With r2SCAN+rVV10, we obtain for FrHTe (Amm2, no. 38) a mean Bader basin volume (Fr) of 45.6 Å³, a mean Bader basin volume (H) of 8.8 Å³ and a mean Bader basin volume (Te) of 51.4 Å³.
With DFT-r2SCAN, we obtain for MgPd5Te (P4/mmm, no. 123) an elastic constant (C11) of 182 GPa, an elastic constant (C12) of 99.5 GPa, an elastic constant (C13) of 119 GPa, an elastic constant (C33) of 176 GPa, an elastic constant (C44) of 71.1 GPa and an elastic constant (C66) of 56.6 GPa.
With DFT-HSE06, we obtain for PdRu2O6 (P321) a calculated least direct gap of 0.95 eV.
Calculations on langasite-type barium niobium gallium silicate with DFT-r2SCAN yield a bulk modulus of 99 GPa.
Calculations on MgCu2Ga3 (Immm, no. 71) with DFT-r2SCAN yield a states at the Fermi level of 0.28 per eV per atom.
With r2SCAN+rVV10, we obtain for HgBi2 (I4/mmm) an interband ε2 (3 eV) of 6.8 and an interband ε2 (5 eV) of 4.0.
With r2SCAN+U+rVV10, we obtain for CsYFe2Cl8 (P-1, no. 2) a net magnetic moment of 0.00 μB/atom.
Calculations on Lu4Rh7Ge6 (Im-3m, no. 229) with DFT-r2SCAN yield an electrons per atom (filled shells, Lu 5d) of 2.1, a band centre from the Fermi level (filled shells, Lu 5d) of -3.32 eV, an electrons per atom (filled shells, Lu 4f) of 14, a band centre from the Fermi level (filled shells, Lu 4f) of -4.70 eV, an electrons per atom (filled shells, Rh 4d) of 8.3 and a band centre from the Fermi level (filled shells, Rh 4d) of -2.74 eV.
Calculations on AgMnAuO4 (Imma, no. 74) with r2SCAN+U yield an electron density of states mass of 4.2 m_e, an effective density of conduction states at 300 K of 2.2e+20 per cm³, a distance to the next conduction band of its spin of 0.57 eV, a hole mass of 1.6 m_e, a hole density of states mass of 3.3 m_e and an effective density of valence states at 300 K of 1.5e+20 per cm³.
Calculations on Ba2MgSbAs (Cmc2_1, no. 36) with r2SCAN+rVV10 yield an electrons per atom (filled shells, Ba 5p) of 6.0, a band centre from the valence band top (filled shells, Ba 5p) of -13.23 eV, an electrons per atom (filled shells, Sb 5s) of 1.8, a band centre from the valence band top (filled shells, Sb 5s) of -8.13 eV, an electrons per atom (filled shells, Sb 5p) of 4.9 and a band centre from the valence band top (filled shells, Sb 5p) of -1.21 eV.
With r2SCAN+U, we obtain for Co2FeF8 (Fmm2, no. 42) a formation energy of -2.32 eV/atom.
Calculations on K2VO(P2O7) (P4bm) with r2SCAN+U yield a hole mass (in the ab plane) of 4.1 m_e.